{"formula": "gaseous TeEt2", "case": "name: diethyltellurium", "xc": "binary-encounter-Bethe (BEB) theory on G0W0 levels//ωB97X-D3(BJ)", "remark": "not checked against measurements", "total electron-impact ionization cross section at 8 eV [Å²]": 0.170, "total electron-impact ionization cross section at 10 eV [Å²]": 1.00, "total electron-impact ionization cross section at 12 eV [Å²]": 2.19, "total electron-impact ionization cross section at 15 eV [Å²]": 4.38, "total electron-impact ionization cross section at 20 eV [Å²]": 8.56, "total electron-impact ionization cross section at 30 eV [Å²]": 14.1}
{"formula": "corundum (Al2O3)", "case": "chlorine–zirconium complex (Cl_O–Zr_Al), charge 0, spin 1, about C1 symmetry, nucleus: Al with 6 O at 1.85 to 2.01 Å, 3.47 Å from the atom with the most spin", "xc": "PBEsol on HSE06 geometries", "remark": "the ground state is unsure; the isotropic part lacks core polarization", "²⁷Al isotropic hyperfine coupling constant [MHz]": 13.3, "b(²⁷Al) = (A∥ − A_iso)/2 [MHz]": 0.79}
{"formula": "CH3CH(CH3)OH* → CH3CH(CH3)O* + H* on Mo(110) precovered with 4.5 N(CH3)2/nm²", "case": "simulation cell of 1.12 nm² in the surface plane", "xc": "harmonic transition-state theory on r2SCAN+rVV10//rev-vdW-DF2", "remark": "the same calculation in rev-vdW-DF2 missed its lab check on clean surfaces' barriers; the layer rearranges into a higher form than its reference, and a lower one may exist; may be too fast, as any rise to the separated fragments isn't counted", "log₁₀ of the forward rate constant kf (s⁻¹) at 200 °C": 9.0, "log₁₀ of the forward rate constant kf (s⁻¹) at 300 °C": 9.3, "log₁₀ of the forward rate constant kf (s⁻¹) at 400 °C": 9.5}
{"formula": "the reaction Ru(CH2CHCHCH2)(PhEt)* → Ru(PhEt)* + CH2CHCHCH2* on Ru(0001) precovered with 5.0 O per nm²", "case": "1.59 nm² cell, PhEt: ethylbenzene", "xc": "optB88-vdW//rev-vdW-DF2", "remark": "the same calculation in rev-vdW-DF2 missed its lab check on clean surfaces' barriers; the barrier may be far too high, as the path may not begin at the reactant's lowest pose; DFT didn't follow the whole path", "saddle-point energy with respect to the gaseous reactant [eV]": -1.58, "ΔETS relative to the clean surface (gas-phase reference for both) [eV]": 1.08}